Calculated properties

reaction Mo(PhEt)2* + O* → Mo(cyclo[C(CHCH3)CHCHCHCHCH])(PhEt)* + OH* on Mo(110) precovered with 4.6 O per nm², 1.75 nm² cell, PhEt: ethylbenzene / harmonic transition-state theory on optB88-vdW//rev-vdW-DF2 (remark: the same calculation in rev-vdW-DF2 missed its lab check on clean surfaces' barriers; may be too fast, as any rise to the separated fragments isn't counted) / log10 of the forward rate constant in s⁻¹ (200 °C, per site at unit coverages): -3.7 / log10 of the forward rate constant in s⁻¹ (300 °C, per site at unit coverages): -0.9 / log10 of the forward rate constant in s⁻¹ (400 °C, per site at unit coverages): 1.2
N impurity at the (11-24) symmetric tilt boundary with [1-100] tilt axis in hexagonal close-packed Ru, one solute atom per 0.65 nm² / DFT-PBEsol (remark: only its sign in r2SCAN was checked against measurements) / Rice-Wang change in the work of separation per solute atom (negative if embrittling) (solute at its most stable site on either fracture surface): -0.95 eV
gas-phase dissociation [(Cu(iPr-amd))2]⁺ → Cu(iPr-amd)⁺ + Cu(iPr-amd), iPr-amd: N,N'-diisopropylacetamidinato / ωB97M-V//ωB97X-D3(BJ) (remark: not checked against measurements; the double hybrid and the other functionals disagree) / dissociation energy at 0 K: 4.52 eV
O vacancy near the nitrided SiO<sub>2</sub>/4H-SiC interface (polar faces), 4.3 Å into the amorphous SiO2 from interface 2, the C face, (000-1), of 4H-SiC against nitrided SiO2, at a site bonded to 2 Si / DFT-r2SCAN (remark: one site in one model; one charge is only metastable; not converged with the cell's size; the same calculation in HSE06 missed its lab check) / transition level above valence band of 4H-SiC (+2/0): -0.24 eV
V_O containing one H in amorphous In_1Ga_1Zn_4O_x, charge -1, with H bonded to Zn at 1.63 Å, Ga at 1.85 Å, and 2.50 Å from the nearest O / DFT-r2SCAN (remark: a learned potential made the glass; this method's wavenumbers just missed their lab check) / highest harmonic wavenumber of H: 1526 cm-1 / Bader charge of H: -0.47 e
gas-phase ligand exchange between B(CH3)3 and AlCl3 to form BCl(CH3)2 and Al(CH3)Cl2 / PW6B95-D3(BJ)//ωB97X-D3(BJ) (remark: not checked against measurements; the saddle lies below the separated products) / activation enthalpy at 298 K (from separated reactants, singlet path): 16.2 kJ/mol
amorphous SiO<sub>2</sub> surface at a coverage of 4.1 Si-CH<sub>3</sub> groups per nm², C atom (in C4F5; bonded to F and 2 C) of reacted hexafluorobutadiene (split into C5H3F5 (with CH3 from the slab, with no bond to the surface) and F (on Si)), coverage 0.69 per nm² / r2SCAN ΔSCF on r2SCAN+rVV10 geometries (remark: its lab check passed, but had no case like this; one small patch, and a learned potential made the glass; other products may be lower) / core-level C 1s binding energy (from the vacuum level of the adsorbate-free surface, calibrated to one measured line): 293.70 eV
Σ3 (112) symmetric tilt grain boundary about the [1-10] axis in CsCl-type NiAl, with Mn substituting for Al, 2.49 solute atoms per nm² / r2SCAN + Landauer transport (remark: this method missed its lab check on pure metals' clean boundaries; the functionals differ widely on the added resistance; what a magnetic solute adds depends strongly on the functional; may not be converged) / specific resistance added to the clean boundary's: 0.081 fΩ m² / specific resistance: 0.371 fΩ m² / mean electron reflection probability: 28.0 % / Landauer conductance per area: 0.7539 ×10¹⁵ S/m²
electron-induced heterolytic cleavage MoH<sub>2</sub>Cl<sub>3</sub> → MoH<sub>2</sub>Cl<sub>2</sub>⁺ + Cl⁻ with isomerization of the cation in the gas phase / r2SCAN-D4//ωB97X-D3(BJ) (remark: not checked against measurements; a ground state's spin is unsure) / thermochemical threshold energy at 0 K: 8.59 eV
HfO<sub>2</sub> (space group Pca2<sub>1</sub>), Ta interstitial (Ta<sub>i</sub>), in the lowest form on its migration path / DFT-r2SCAN (remark: depends on the cell's size; a rival form or path lies close; the supercell may bias an open shell's anisotropy; not checked against measurements) / lowest principal value of the elastic dipole (positive if it expands the crystal) (charge +2, Fermi level at the valence band top): 19.9 eV / middle principal value of the elastic dipole (positive if it expands the crystal) (charge +2, Fermi level at the valence band top): 26.8 eV / highest principal value of the elastic dipole (positive if it expands the crystal) (charge +2, Fermi level at the valence band top): 30.0 eV
antipolar o-ZrO<sub>2</sub> (Pbca) with 9.38% Mn cation substitution compensated by 4.69% vacancies on the O sublattice, stress-free, one quasi-random Zr29Mn3O61 cell / DFT-r2SCAN (remark: not checked against measurements; a more distorted form of the stress-free polar phase is lower) / energy relative to the polar Pca21 phase: -11.5 meV per formula unit
amorphous In-Ga-Zn-O (In:Ga:Zn = 2:1:3), In atom (bonded to 6 O at 2.17 to 2.38 Å), defect-free, quenched sample 2 / LAK on r2SCAN geometries (remark: such values missed their lab check, which had only other elements; a learned potential made the glass) / quadrupole coupling C_Q of ¹¹⁵In: 131 MHz